{"compound": "scission of surface-bound H₂ to 2 surface-bound H atoms on the Al/Ir termination of IrAl(110)", "method": "harmonic transition-state theory on optB88-vdW//rev-vdW-DF2", "remark": "the same calculation in rev-vdW-DF2 missed its lab check on barriers; it probably has a faster way to split; the saddle is mainly another motion than the bond's breaking", "log10(k1/s⁻¹), forward step, T = 200 °C": 10.0, "log10(k1/s⁻¹), forward step, T = 300 °C": 10.2, "log10(k1/s⁻¹), forward step, T = 400 °C": 10.3, "base-10 logarithm of the per-site reverse rate constant in s⁻¹ at 300 °C and unit coverages": 2.7, "log10 of the reactive sticking coefficient at 300 °C": -1.3}
{"compound": "reaction Ru(EtCp)2* → Ru(cyclo[C(CHCH3)CHCHCHCH])(EtCp)* + H* on Ru(0001) precovered with 1.3 (EtCp) per nm²", "system": "1.59 nm² cell", "method": "harmonic transition-state theory on rev-vdW-DF2", "remark": "this method missed its lab check on clean surfaces' barriers; may be too fast, as any rise to the separated fragments isn't counted", "log10(k1/s⁻¹), forward step, T = 200 °C": 8.2, "log10(k1/s⁻¹), forward step, T = 300 °C": 9.1, "log10(k1/s⁻¹), forward step, T = 400 °C": 9.7}
{"compound": "the reaction BCl3* → BCl2* + Cl* on Mo(321)", "method": "harmonic transition-state theory on rev-vdW-DF2", "remark": "this method missed its lab check on barriers; a reactant or product has no intact minimum", "log10(k1/s⁻¹), forward step, T = 200 °C": 12.5, "log10(k1/s⁻¹), forward step, T = 300 °C": 12.5, "log10(k1/s⁻¹), forward step, T = 400 °C": 12.5, "log10 of the reactive sticking coefficient at 300 °C": 0.0}
{"compound": "elementary step N₂* → 2N* on Rh(111) with an O precoverage of 9.9 × 10¹⁴ atoms/cm²", "system": "1.01 nm² cell", "method": "harmonic transition-state theory on r²SCAN+rVV10//rev-vdW-DF2", "remark": "the same calculation in rev-vdW-DF2 missed its lab check on clean surfaces' barriers; the barrier may be too high, as the path starts above the reactants' lowest state; the layer rearranges into a higher form than its reference, and a lower one may exist; the search may have missed a lower arrangement of the layer; the slab's lower magnetic state isn't used", "log10(k1/s⁻¹), forward step, T = 200 °C": -29.5, "log10(k1/s⁻¹), forward step, T = 300 °C": -22.8, "log10(k1/s⁻¹), forward step, T = 400 °C": -18.0, "decadic logarithm of the reactive sticking coefficient at 300 °C in the absence of blocking by the layer": -34.6}
{"compound": "surface reaction CHCHCHCHC(CH)O(ads) + O(ads) → CHCHCHCHC(C)O(ads) + OH(ads) on Ir(211)", "method": "harmonic transition-state theory on r²SCAN+rVV10//rev-vdW-DF2", "remark": "the same calculation in rev-vdW-DF2 missed its lab check on barriers", "base-10 logarithm of the per-site forward rate constant in s⁻¹ at 200 °C and unit coverages": -3.5, "base-10 logarithm of the per-site forward rate constant in s⁻¹ at 300 °C and unit coverages": -0.6, "base-10 logarithm of the per-site forward rate constant in s⁻¹ at 400 °C and unit coverages": 1.5, "base-10 logarithm of the per-site reverse rate constant in s⁻¹ at 300 °C and unit coverages": -0.6}
{"compound": "CO₂* dissociation to CO* + O* on the NiSi(111) surface exposing both Ni and Si", "method": "harmonic transition-state theory on rev-vdW-DF2", "remark": "this method missed its lab check on barriers", "log10(k1/s⁻¹), forward step, T = 200 °C": 7.9, "log10(k1/s⁻¹), forward step, T = 300 °C": 8.9, "log10(k1/s⁻¹), forward step, T = 400 °C": 9.6, "base-10 logarithm of the per-site reverse rate constant in s⁻¹ at 300 °C and unit coverages": 2.8, "log10 of the reactive sticking coefficient at 300 °C": -0.1}
{"compound": "dissociation of SiBr₃I* into SiBr₃* and I* on Si-terminated hexagonal MoSi₂(101̄1)", "method": "harmonic transition-state theory on r²SCAN+rVV10//rev-vdW-DF2", "remark": "the same calculation in rev-vdW-DF2 missed its lab check on barriers; the surface itself rearranges", "log10(k1/s⁻¹), forward step, T = 200 °C": 9.6, "log10(k1/s⁻¹), forward step, T = 300 °C": 10.1, "log10(k1/s⁻¹), forward step, T = 400 °C": 10.5, "base-10 logarithm of the per-site reverse rate constant in s⁻¹ at 300 °C and unit coverages": -1.9, "log10 of the reactive sticking coefficient at 300 °C": -2.2}
{"compound": "the reaction Cu(iPr-amd)* → Cu* + iPr-amd* on Al-terminated θ-CuAl2(001) precovered with 21.9 Cu per nm²", "system": "1.83 nm² cell, iPr-amd: N,N'-diisopropylacetamidinate", "method": "harmonic transition-state theory on RPBE//rev-vdW-DF2", "remark": "the surface itself rearranges; the layer rearranges into a lower form than its reference; the saddle has no imaginary mode on a rigid slab; counts from the reactant's rearranged layer; the layer is metastable; may be too fast, as any rise to the separated fragments isn't counted", "log10(k1/s⁻¹), forward step, T = 200 °C": 9.6, "log10(k1/s⁻¹), forward step, T = 300 °C": 10.1, "log10(k1/s⁻¹), forward step, T = 400 °C": 10.4}
{"compound": "the reaction SiH3OH* → SiH3* + OH* on Si-terminated tetragonal WSi2(112)", "method": "harmonic transition-state theory on RPBE//rev-vdW-DF2", "log10(k1/s⁻¹), forward step, T = 200 °C": 7.0, "log10(k1/s⁻¹), forward step, T = 300 °C": 7.8, "log10(k1/s⁻¹), forward step, T = 400 °C": 8.3, "base-10 logarithm of the per-site reverse rate constant in s⁻¹ at 300 °C and unit coverages": -3.3, "log10 of the reactive sticking coefficient at 300 °C": -9.1}
{"compound": "reaction Ti(CH3CH(CH3)O)2(NH)* → Ti(CH3CH(CH3)O)2N* + H* on N/Ti-terminated TiN(100)", "method": "harmonic transition-state theory on RPBE//rev-vdW-DF2", "log10(k1/s⁻¹), forward step, T = 200 °C": -1.7, "log10(k1/s⁻¹), forward step, T = 300 °C": 0.7, "log10(k1/s⁻¹), forward step, T = 400 °C": 2.4, "base-10 logarithm of the per-site reverse rate constant in s⁻¹ at 300 °C and unit coverages": 6.4}
{"compound": "CH₂CHO* → CH₂CO* + H* on Cu(111)", "method": "harmonic transition-state theory on RPBE//rev-vdW-DF2", "log10(k1/s⁻¹), forward step, T = 200 °C": 6.5, "log10(k1/s⁻¹), forward step, T = 300 °C": 7.9, "log10(k1/s⁻¹), forward step, T = 400 °C": 8.8, "base-10 logarithm of the per-site reverse rate constant in s⁻¹ at 300 °C and unit coverages": 8.4}
{"compound": "AlBr₂I* ⟶ AlBr₂* + I* at the Al-terminated (110) facet of γ-phase TiAl", "method": "harmonic transition-state theory on r²SCAN+rVV10//rev-vdW-DF2", "remark": "the same calculation in rev-vdW-DF2 missed its lab check on barriers; the saddle is mainly another motion than the bond's breaking; the slab's lower magnetic state isn't used", "log10(k1/s⁻¹), forward step, T = 200 °C": 11.5, "log10(k1/s⁻¹), forward step, T = 300 °C": 11.6, "log10(k1/s⁻¹), forward step, T = 400 °C": 11.7, "base-10 logarithm of the per-site reverse rate constant in s⁻¹ at 300 °C and unit coverages": 11.2, "log10 of the reactive sticking coefficient at 300 °C": 0.0}